Simulation summary

Q: What does r²SCAN give for In2Ag2STe3 (space group C2)?
A: The volume is 31.4 Å³ per atom.

Q: What does LDA give for Cs2CdPb (space group Cmcm) (remark: doubtful: it includes the strain energy of another functional's geometry)?
A: The formation energy is -0.22 eV per atom.

Q: What does PBEsol give for Ti6CN3(0 0 1) (space group P21/m) (8.3 Å thick film)?
A: The density of states within about 0.2 eV of the Fermi level is 0.628 states/eV per atom.

Task: estimate the PBEsol result for Al2InP2As(1 0 0) (space group I-4m2) (6.0 Å thick film).
Answer: electron affinity 5.02 eV

Task: estimate the r2SCAN+D4 result for a neutral Al antisite on the Ag site (Al_Ag) (next to 9 Ag and 3 Al) in AlAg3 (space group C2/c) (32-atom supercell, Ag-rich conditions) (remark: doubtful).
Answer: formation energy 0.09 eV

Task: estimate the PBEsol result for SnAg2Se3(0 1 0) (space group Imm2) (12.6 Å thick film).
Answer: electron affinity 4.91 eV

Q: What does PBEsol+DMFT give for RhCa2N2(0 0 1) (space group I4/mmm) (6.1 Å thick film)?
A: The largest lasting moment of a d shell in the paramagnet is 0.378 μB, the largest instantaneous moment of a d shell is 1.291 μB and the mass enhancement of the quasiparticles is 1.299.

Task: estimate the PET-MAD-S 1.6 (machine-learned potential) result for Mo3BaTe3 (space group P63/m).
Answer: bulk modulus 44 GPa

Q: What does PBEsol give for BiSc2O2 (space group I4/mmm)?
A: The bulk modulus is 84 GPa.

Task: estimate the RS-DDH result for Se substituting for O (Se_O) (next to 2 Si) in K2NiF4-type dicalcium silicate (5% Se substitution).
Answer: calculated widest gap near the Fermi level 6.242 eV and calculated gap between filled and empty levels 6.242 eV

Task: estimate the OFR2 result for the (110) surface of Pd8Ag (space group I4/mmm) (11.7 Å film) (remark: doubtful: it includes the strain energy of another functional's geometry).
Answer: surface energy 1.84 J/m²

Q: What does PET-OMAD-S (machine-learned potential) give for the (100) surface of CaPtCuGa2 (space group I-4m2) (6.2 Å film)?
A: The surface energy is 1.01 J/m².